DFT results

(2×1) Ge(100) with one hydrogen atom chemisorbed on each atom of the surface dimers, etch step (*Ge)2(*GeH)Ge(OH) + H2O(g) + NH3(g) → (*Ge)(*GeH)Ge(OH)2 + *GeH + NH3(g) (H2O breaking the Ge-Ge back bond, with NH3 as the proton's relay), simulation cell of 1.28 nm² by r2SCAN+rVV10 (remark: not checked against measurements) → coadsorption energy E_coads of both reactant molecules (negative = bound) -1.09 eV, E(separated products) − E(separated reactants) 0.36 eV, reaction energy ΔE_r (free reactants to adsorbed products, desorption excluded) -0.05 eV, E_des of the gaseous product 0.41 eV
β-Si₃N₄(0001) with a mixed termination of 6.0 NH₂ nm⁻² and 6.0 NH nm⁻², etch step (*N)2(*NH)SiBr + HF(g) + H2O(g) → (*N)2(*NH)SiF + HBr(g) + H2O(g) (HF replacing Br, with H2O as the proton's relay), simulation cell of 1.50 nm² by rev-vdW-DF2//r2SCAN+rVV10 (remark: not checked against measurements; a proton is already shared or passed in the adsorbed state) → coadsorption energy E_coads of both reactant molecules (negative = bound) -1.41 eV
NH₂/OH/NH-terminated a-Si₂N₂O (1.7, 3.4 and 3.4 groups/nm², respectively), etch step (*NH)2(*O)SiF + HF(g) + H2O(g) → (*NH)(*O)SiF2 + *NH2 + H2O(g) (HF breaking the Si-N back bond, with H2O as the proton's relay), Si site with initial bond lengths Si–F 1.59 Å, Si–O 1.64 Å, Si–N 1.69 and 1.71 Å, 1.71 Å bond cleaved, 1.18 nm² cell by RPBE//r2SCAN+rVV10 (remark: not checked against measurements; a proton is already shared or passed in the adsorbed state; one patch of a glass that a learned potential made; one site of one small amorphous model; the surface is metastable, as it has a lower form) → coadsorption energy E_coads of both reactant molecules (negative = bound) -0.78 eV
α-cristobalite SiO2(101) with 4.9 single silanols per nm², etch step (*O)SiCl3 + HCl(g) + H2O(g) → *OH + H2O(g) + SiCl4(g) (HCl breaking the last Si-O back bond, with H2O as the proton's relay; once the site has reacted with 2 HCl), 1.63 nm² cell by rev-vdW-DF2//r2SCAN+rVV10 (remark: not checked against measurements; a proton is already shared or passed in the adsorbed state; other bonds change too) → coadsorption energy E_coads of both reactant molecules (negative = bound) -1.30 eV